| Formula | Space group | System | Functional | Remark | Result | measured |
|---|---|---|---|---|---|---|
| PrNi2Sb2 | P4/nmm | - | RPBE | +1.38 eV on another face | hydrogen adsorption energy minus chlorine adsorption energy calculated with the RPBE functional 1.10 eV | - |
| barium gallium germanide BaGaGe | #194 | (10-14) surface | DFT (r2SCAN) | on (10−14), N next to Ba, H to Ba and Ga | DFT-r2SCAN reaction barrier for NH3 dissociation from the adsorbed molecular precursor 1.00 eV; dissociative adsorption barrier of gas-phase NH3 (r2SCAN) 0.34 eV; E_TS(NH3 dissociation, r²SCAN) 0.345 eV | - |
| K3Au5Pb | Imma | (101) surface | DFT (r2SCAN) | - | work function Φ 2.65 eV | - |
| barium magnesium germanide BaMg2Ge2 | #139 | - | r2SCAN+rVV10 | - | theoretical density 4.50 g/cm3; energy above the convex hull of competing phases -14 meV per atom; cohesive energy E_c 3.37 eV per atom; density of states at the Fermi level 0.18 per eV per atom | - |
| intermetallic Fe3Pb2(0001) | #166 | - | DFT (r2SCAN) | - | surface formation energy 0.60 J m-2 | - |
| N2O3Zr3 | #63 | Cu interstitial | r2SCAN, against HSE06's band edges | - | donor transition level below the conduction band minimum 0.78 eV; acceptor charge transition level referenced to the VBM 3.30 eV; depth of the defect's deepest level from the nearer band edge 0.80 eV | - |
| YIG garnet | - | - | r2SCAN+U | - | net magnetization 0.25 μB/atom | saturation moment per atom 0.251 μB (garnet) |
| Mg2N3P | #36 | - | hybrid DFT (HSE06) | - | calculated E_g^dir 5.81 eV | - |
| GaAlAsP | R3m | - | r2SCAN+rVV10 | - | modulus of elasticity 125 GPa | - |
| intermetallic Pr2Sn3Bi | #65 | - | DFT (r2SCAN) | - | formation energy -0.72 eV per atom | - |
| hafnium rhodium boride HfRh3B | #221 | - | DFT (r2SCAN) | - | elongation of the equilibrium crystal shape 1; degree of flatness of the equilibrium particle shape 1; average surface energy of the equilibrium crystal shape 2.309 J m-2; 5 nm particle formation energy -0.576 eV per atom; sphericity of the Wulff shape 0.98 | - |
| copper indium chromium oxide Cu7InCr8O32 | #2 | - | r2SCAN+U | - | volume per atom 12.0 Å^3/atom | - |
| intermetallic MgZr2Be2(101) | #127 | - | DFT (r2SCAN) | - | surface formation energy 1.98 J m-2 | - |
| MoSeS | P-3m1 | Sn on Se's site | r2SCAN+rVV10, against HSE06's band edges | - | acceptor charge transition level referenced to the VBM 0.42 eV; depth of the defect's deepest level from the nearer band edge 0.48 eV; defect-related photoluminescence (PL) peak energy 0.71 eV; classical barrier for nonradiative carrier capture 1.11 eV | - |
| cobalt indium molybdenum oxide CoIn11Mo12O48 | #8 | - | r2SCAN+U | - | net magnetization 0.11 μB/atom | - |
| barium hafnium tantalum oxide Ba3HfTa4O15 | #127 | (100) surface, against: InP | HSE06, as a correction to r2SCAN+rVV10 | a learned potential puts a cut that couldn't be used 0.41 J/m² lower | HSE06 ionisation potential (IP) 6.90 eV; E_vac − E_C (HSE06) 3.10 eV | - |